Simulation summary

| Crystal | Space group | System | Theory | Remark | Result | experimental value |
|---|---|---|---|---|---|---|
| Sr | Im-3m | - | r2SCAN+rVV10 | - | shear modulus 6 GPa; Young's modulus 15 GPa | Sr (Fm-3m): Young's modulus = 15.69 GPa (polycrystal, 298 K); Sr (α (A1), Fm-3m): shear modulus = 6.03 GPa (298 K) |
| tetragonal Ta<sub>4</sub>Co<sub>4</sub>Si<sub>7</sub> | I4/mmm, no. 139 | - | r2SCAN | - | elongation of the equilibrium shape 1; flatness of the equilibrium shape 1; share of the equilibrium shape on its main form of face 28.5 %; mean surface energy of the equilibrium shape 2.38 J/m²; formation energy of a 5 nm particle -0.348 eV per atom; sphericity of the equilibrium shape 0.97 | - |
| trigonal Fe<sub>2</sub>Zn | P-3m1, no. 164 | - | r2SCAN | - | mean energy of a set of vacancies 1.45 eV | - |
| LaGaAl | I41md | - | r2SCAN | - | shear modulus 48 GPa; Young's modulus 118 GPa | - |
| cubic ordered In<sub>0.75</sub>Ga<sub>0.25</sub>Bi | P-43m, no. 215 | (110)-oriented surface | RPBE | on the InGaBi2 side of (110), C next to Ga, O to Bi and Ga | barrier to splitting gaseous CO2 in RPBE 1.801 eV; transition-state energy for splitting CO2 in RPBE 1.80 eV | - |
| Eu2RuH6 | Fm-3m | - | r2SCAN | - | volume 12 Å³ per atom | - |
| monoclinic InTa<sub>3</sub>O<sub>9</sub> | P2<sub>1</sub>/m, no. 11 | - | r2SCAN | - | net magnetic moment 0.0 μB per atom | - |
| monoclinic La<sub>2</sub>Pd<sub>2</sub>Ge | C2/c, no. 15 | - | r2SCAN | - | bulk modulus 88 GPa | - |
| cubic MgHf<sub>3</sub>N<sub>4</sub> | Pm-3m, no. 221 | (100)-oriented surface | r2SCAN | on the MgHfN2 side of (100), O next to Hf, H to Hf and N | barrier to splitting adsorbed H2O in r2SCAN 0.03 eV; transition-state energy for splitting H2O in r2SCAN -0.753 eV | - |
| rhombohedral ScHf<sub>4</sub>N<sub>5</sub> | R-3m, no. 166 | interstitial sulfur atom | r2SCAN | - | change of the cell's net moment with one S atom added 0.00 μB | - |
| V3SeCl7 | P63mc | - | r2SCAN | - | density 3.11 g/cm³; energy above competing phases 21 meV/atom; cohesive energy 3.85 eV/atom | - |
| tetragonal Sr<sub>3</sub>AlSbO<sub>7</sub> | I4mm, no. 107 | - | HSE06 | - | calculated band gap 2.9 eV | - |
| tetragonal CrZrSbO<sub>6</sub> | P4<sub>2</sub>nm, no. 102 | (110)-oriented surface | r2SCAN+U | - | surface energy 1.3 J/m² | - |
| TiMoN2 | P-6m2 | - | r2SCAN | the magnetic order is undecided | largest atomic moment 0.16 μB; magnetisation 0.10 T; size of the spin polarisation at Fermi level 24 %; lead of parallel spins over the best other order 0.0 meV per magnetic atom | - |
| rhombohedral ZnInPSe | R3m, no. 160 | (11-20)-oriented surface | r2SCAN+rVV10 | - | surface energy 0.7 J/m² | - |
| tetragonal V<sub>7</sub>Si | I4/mmm, no. 139 | - | r2SCAN | - | mean energy of a set of vacancies 1.21 eV | - |
| cubic CeMgNi<sub>4</sub> | F-43m, no. 216 | (100)-oriented surface | r2SCAN | - | adsorption energy of H by r2SCAN -0.80 eV; adsorption energy of S by r2SCAN -2.99 eV; adsorption energy of H less that of S by r2SCAN 2.19 eV | - |
| monoclinic ditungsten trinitride (W<sub>2</sub>N<sub>3</sub>) | Cm, no. 8 | interstitial hydrogen atom | r2SCAN | - | binding energy of one added H atom -0.31 eV; volume that one added H atom takes up 2.3 Å³; change of the cell's net moment with one H atom added 0.00 μB | - |
| tetragonal HfPt<sub>5</sub>Al | P4/mmm, no. 123 | - | r2SCAN | - | density 17.37 g/cm³; energy above competing phases 16 meV/atom; cohesive energy 6.51 eV/atom; states at Fermi level 0.29 per eV per atom | - |
| Fe2O(PO4) | C2/c | (213) surface | r2SCAN | - | surface energy 1.2 J/m² | - |
| Nd2Au5Zn5 | Pmmm | - | r2SCAN | - | volume 19 Å³ per atom | - |
| cubic LiRh<sub>4</sub>Al<sub>3</sub> | Im-3m, no. 229 | - | r2SCAN | - | bulk modulus 192 GPa | - |
| rhombohedral In<sub>3</sub>CrO<sub>6</sub> | R-3, no. 148 | - | r2SCAN | the magnetic order is undecided | largest atomic moment 2.45 μB; magnetisation 0.00 T; lead of parallel spins over the best other order -2 meV per magnetic atom | - |
| tetragonal Zr<sub>2</sub>As<sub>3</sub>Se | P4mm, no. 99 | - | PBEsol | - | bulk modulus 120 GPa | - |
| hexagonal ordered Ti<sub>5</sub>Ge<sub>1.5</sub>Si<sub>1.5</sub> | P-62m, no. 189 | - | r2SCAN | - | volume 16 Å³ per atom | - |
| Rb2Te2 | Pbam | - | HSE06 | - | calculated least direct gap 1.74 eV; calculated band gap with spin-orbit coupling 1.59 eV | - |
| Cr2GaC | P63/mmc | (10-10) surface | r2SCAN | - | work function 4.5 eV | - |
| double perovskite Ba<sub>2</sub>YSbO<sub>6</sub> | - | ion: Cu, by: interstitial, directions: 1 | a search for hops corrected in HSE06 (with a learned potential, which alone relaxed some or all structures) | - | migration barrier for interstitial Cu along the easiest path, by HSE06 1.337 eV | - |
| orthorhombic CaTi<sub>2</sub>SnO<sub>6</sub> | Pmn2<sub>1</sub>, no. 31 | - | r2SCAN | - | volume 12 Å³ per atom | - |
| NbZn3Ga3 | R-3m | - | r2SCAN | - | net magnetic moment 0.0 μB per atom | - |
| V6AuSi | Pm-3 | - | r2SCAN+rVV10 | - | formation energy -0.3 eV per atom | - |
| Zn5SeS4 | I-4m2 | - | r2SCAN+rVV10 | - | density 4.44 g/cm³; energy above competing phases 6 meV/atom; cohesive energy 3.27 eV/atom | - |